Computed values

formula & symmetry & case & functional & remark & result \\
\hline
beta-Si$_{3}$N$_{4}$ & P6$_{3}$/m, #176 & point defect $\mathrm{Hg_{Si}}$, ground-state structure at each charge state q & hybrid DFT (HSE06) & not checked against measurements & lowest eigenvalue of the elastic dipole tensor in charge state -2, with the Fermi level at the VBM (positive for lattice expansion) 20.9 eV; intermediate principal value of the elastic dipole tensor (positive = expansive) for charge state -2, Fermi level at the VBM 31.3 eV; maximum principal elastic dipole, charge -2, E$_{F}$ − E$_{VBM}$ = 0 (positive for expansion) 31.5 eV \\
4H-SiC & P6$_{3}$mc, #186 & point defect $\mathrm{Au_{Si}}$, ground-state structure at each charge state q & hybrid DFT (HSE06) & not checked against measurements & lowest eigenvalue of the elastic dipole tensor in charge state +1, with the Fermi level at the VBM (positive for lattice expansion) 7.8 eV; intermediate principal value of the elastic dipole tensor (positive = expansive) for charge state +1, Fermi level at the VBM 11.9 eV; maximum principal elastic dipole, charge +1, E$_{F}$ − E$_{VBM}$ = 0 (positive for expansion) 15.4 eV \\
w-AlN & - & ($\mathrm{H_{i}}$ + $\mathrm{H_{i}}$) complex, ground-state structure at each charge state q & hybrid DFT (HSE06) & not checked against measurements & lowest principal value of the force dipole tensor at defect charge q = 0 (positive when it dilates the crystal) 5.9 eV; intermediate eigenvalue of the elastic dipole tensor in charge state 0 (positive for lattice expansion) 5.9 eV; largest principal value of the elastic dipole tensor in charge state 0 (positive for lattice expansion) 6.3 eV \\
c-Si & - & ($\mathrm{C_{Si}}$ + $\mathrm{O_{i}}$) complex, ground-state structure at each charge state q & DFT (r2SCAN) & - & lowest principal value of the force dipole tensor at defect charge q = 0 (positive when it dilates the crystal) -13.6 eV; intermediate eigenvalue of the elastic dipole tensor in charge state 0 (positive for lattice expansion) -12.5 eV; largest principal value of the elastic dipole tensor in charge state 0 (positive for lattice expansion) 1.2 eV \\
monoclinic Ga$_{2}$O$_{3}$ & - & point defect $\mathrm{Cl_{i}}$, at the global minimum of its migration energy profile & DFT (r2SCAN) & a rival form or path lies close; not checked against measurements & lowest eigenvalue of the elastic dipole tensor in charge state -1, with the Fermi level at the VBM (positive for lattice expansion) 15.5 eV; intermediate principal value of the elastic dipole tensor (positive = expansive) for charge state -1, Fermi level at the VBM 19.9 eV; maximum principal elastic dipole, charge -1, E$_{F}$ − E$_{VBM}$ = 0 (positive for expansion) 25.1 eV \\
theta-CuAl$_{2}$ & I4/mcm, #140 & point defect $\mathrm{In_{Cu}}$ & RPBE & not checked against measurements & P$_{min}$, lowest principal value of the elastic dipole tensor P$_{ij}$ (P > 0 for expansion) 9.9 eV; intermediate eigenvalue of the elastic dipole tensor (positive for lattice expansion) 9.9 eV; largest eigenvalue of the defect force-dipole tensor (positive when the defect expands the lattice) 13.3 eV \\
wurtzite GaN & P63mc & B on Ga's site next to F on N's site, in its lowest form at each charge & hybrid DFT (HSE06) & not checked against measurements & lowest principal value of the force dipole tensor at defect charge q = 0 (positive when it dilates the crystal) -19.7 eV; intermediate eigenvalue of the elastic dipole tensor in charge state 0 (positive for lattice expansion) -19.7 eV; largest principal value of the elastic dipole tensor in charge state 0 (positive for lattice expansion) 12.7 eV \\
baddeleyite-type HfO$_{2}$ & - & ($\mathrm{Si_{Hf}}$ + $\mathrm{v_{O}}$) complex, ground-state structure at each charge state q & hybrid DFT (HSE06) & the supercell may bias an open shell's anisotropy; not checked against measurements & lowest eigenvalue of the elastic dipole tensor in charge state -1, with the Fermi level at the VBM (positive for lattice expansion) -2.2 eV; intermediate principal value of the elastic dipole tensor (positive = expansive) for charge state -1, Fermi level at the VBM 2.3 eV; maximum principal elastic dipole, charge -1, E$_{F}$ − E$_{VBM}$ = 0 (positive for expansion) 8.6 eV \\
monoclinic ZrO$_{2}$ & P2$_{1}$/c, #14 & ($\mathrm{N_{O}}$ + $\mathrm{v_{O}}$) complex, ground-state structure at each charge state q & DD-r²SCAN & not checked against measurements & lowest eigenvalue of the elastic dipole tensor in charge state -1, with the Fermi level at the VBM (positive for lattice expansion) -0.7 eV; intermediate principal value of the elastic dipole tensor (positive = expansive) for charge state -1, Fermi level at the VBM 0.4 eV; maximum principal elastic dipole, charge -1, E$_{F}$ − E$_{VBM}$ = 0 (positive for expansion) 6.1 eV \\
monoclinic Hf1 O4 Zr1 & Pc, #7 & ($\mathrm{F_{O}}$ + $\mathrm{v_{O}}$) complex, alloy with ordered site occupancies, energetically preferred defect structure taken separately for each charge & DFT (r2SCAN) & the supercell may bias an open shell's anisotropy; not checked against measurements & lowest principal value of the force dipole tensor at defect charge q = 0 (positive when it dilates the crystal) -3.8 eV; intermediate eigenvalue of the elastic dipole tensor in charge state 0 (positive for lattice expansion) 0.2 eV; largest principal value of the elastic dipole tensor in charge state 0 (positive for lattice expansion) 4.0 eV \\
cubic Y$_{2}$O$_{3}$ & Ia$\bar{3}$, #206 & ($\mathrm{v_{O}}$ + $\mathrm{v_{Y}}$) complex, ground-state structure at each charge state q & DFT (r2SCAN) & not checked against measurements & lowest eigenvalue of the elastic dipole tensor in charge state -1, with the Fermi level at the VBM (positive for lattice expansion) -0.6 eV; intermediate principal value of the elastic dipole tensor (positive = expansive) for charge state -1, Fermi level at the VBM 9.4 eV; maximum principal elastic dipole, charge -1, E$_{F}$ − E$_{VBM}$ = 0 (positive for expansion) 10.6 eV \\
alpha-MoSi2 & I4/mmm & Ga on Mo's site & RPBE & not checked against measurements & P$_{min}$, lowest principal value of the elastic dipole tensor P$_{ij}$ (P > 0 for expansion) 0.3 eV; intermediate eigenvalue of the elastic dipole tensor (positive for lattice expansion) 10.4 eV; largest eigenvalue of the defect force-dipole tensor (positive when the defect expands the lattice) 10.4 eV \\
cubic In$_{2}$O$_{3}$ & - & point defect $\mathrm{Ni_{In}}$, ground-state structure at each charge state q & hybrid DFT (HSE06) & the supercell may bias an open shell's anisotropy; not checked against measurements & lowest eigenvalue of the elastic dipole tensor in charge state -1, with the Fermi level at the VBM (positive for lattice expansion) -5.3 eV; intermediate principal value of the elastic dipole tensor (positive = expansive) for charge state -1, Fermi level at the VBM -5.3 eV; maximum principal elastic dipole, charge -1, E$_{F}$ − E$_{VBM}$ = 0 (positive for expansion) -4.7 eV \\
alpha-quartz SiO2 & P3221 & Mg on Si's site next to a vacancy of O, in its lowest form at each charge & DFT (r2SCAN) & not checked against measurements & lowest eigenvalue of the elastic dipole tensor in charge state -2, with the Fermi level at the VBM (positive for lattice expansion) -2.4 eV; intermediate principal value of the elastic dipole tensor (positive = expansive) for charge state -2, Fermi level at the VBM 4.0 eV; maximum principal elastic dipole, charge -2, E$_{F}$ − E$_{VBM}$ = 0 (positive for expansion) 6.2 eV \\
B4 ZnO & - & ($\mathrm{Li_{Zn}}$ + $\mathrm{v_{Zn}}$) complex, ground-state structure at each charge state q & hybrid DFT (HSE06) & the pair may not be bound; not checked against measurements & lowest eigenvalue of the elastic dipole tensor in charge state -3, with the Fermi level at the VBM (positive for lattice expansion) 0.7 eV; intermediate principal value of the elastic dipole tensor (positive = expansive) for charge state -3, Fermi level at the VBM 1.6 eV; maximum principal elastic dipole, charge -3, E$_{F}$ − E$_{VBM}$ = 0 (positive for expansion) 2.0 eV \\
CuAu-type InGaAs$_{2}$ & - & point defect $\mathrm{As_{In}}$, alloy with ordered site occupancies, energetically preferred defect structure taken separately for each charge & DD-r²SCAN & not checked against measurements & lowest eigenvalue of the elastic dipole tensor in charge state +2, with the Fermi level at the VBM (positive for lattice expansion) -5.5 eV; intermediate principal value of the elastic dipole tensor (positive = expansive) for charge state +2, Fermi level at the VBM 1.3 eV; maximum principal elastic dipole, charge +2, E$_{F}$ − E$_{VBM}$ = 0 (positive for expansion) 1.3 eV \\
α-Al$_{2}$O$_{3}$ & - & point defect $\mathrm{Rh_{Al}}$, ground-state structure at each charge state q & DFT (r2SCAN) & the supercell may bias an open shell's anisotropy; not checked against measurements & lowest eigenvalue of the elastic dipole tensor in charge state -1, with the Fermi level at the VBM (positive for lattice expansion) 8.6 eV; intermediate principal value of the elastic dipole tensor (positive = expansive) for charge state -1, Fermi level at the VBM 16.3 eV; maximum principal elastic dipole, charge -1, E$_{F}$ − E$_{VBM}$ = 0 (positive for expansion) 21.5 eV \\
monoclinic Ga1 In1 O4 Zn1 & P2/m, #10 & point defect $\mathrm{Al_{Ga}}$, ordered cation distribution, stable (not metastable) configuration for each charge state & hybrid DFT (HSE06) & not checked against measurements & lowest principal value of the force dipole tensor at defect charge q = 0 (positive when it dilates the crystal) -4.2 eV; intermediate eigenvalue of the elastic dipole tensor in charge state 0 (positive for lattice expansion) -3.7 eV; largest principal value of the elastic dipole tensor in charge state 0 (positive for lattice expansion) -3.5 eV \\
cubic C & Fd$\bar{3}$m, #227 & point defect $\mathrm{Hg_{C}}$, ground-state structure at each charge state q & DFT (r2SCAN) & the spin is unsure & lowest principal value of the force dipole tensor at defect charge q = 0 (positive when it dilates the crystal) 42.9 eV; intermediate eigenvalue of the elastic dipole tensor in charge state 0 (positive for lattice expansion) 43.3 eV; largest principal value of the elastic dipole tensor in charge state 0 (positive for lattice expansion) 58.3 eV \\
hexagonal La2O3 & P-3m1 & Y on La's site, in its lowest form at each charge & hybrid DFT (HSE06) & the supercell may bias an open shell's anisotropy; not checked against measurements & lowest eigenvalue of the elastic dipole tensor in charge state +1, with the Fermi level at the VBM (positive for lattice expansion) -6.0 eV; intermediate principal value of the elastic dipole tensor (positive = expansive) for charge state +1, Fermi level at the VBM -0.6 eV; maximum principal elastic dipole, charge +1, E$_{F}$ − E$_{VBM}$ = 0 (positive for expansion) 0.2 eV \\
cuprite Cu$_{2}$O & - & ($\mathrm{H_{i}}$ + $\mathrm{H_{i}}$) complex, ground-state structure at each charge state q & DD-r²SCAN & not checked against measurements & lowest principal value of the force dipole tensor at defect charge q = 0 (positive when it dilates the crystal) 4.4 eV; intermediate eigenvalue of the elastic dipole tensor in charge state 0 (positive for lattice expansion) 5.7 eV; largest principal value of the elastic dipole tensor in charge state 0 (positive for lattice expansion) 11.8 eV \\
diamond-cubic Ge & Fd-3m & Ti on Ge's site, in its lowest form at each charge & DD-r²SCAN & - & lowest eigenvalue of the elastic dipole tensor in charge state -1, with the Fermi level at the VBM (positive for lattice expansion) 3.5 eV; intermediate principal value of the elastic dipole tensor (positive = expansive) for charge state -1, Fermi level at the VBM 3.5 eV; maximum principal elastic dipole, charge -1, E$_{F}$ − E$_{VBM}$ = 0 (positive for expansion) 5.9 eV \\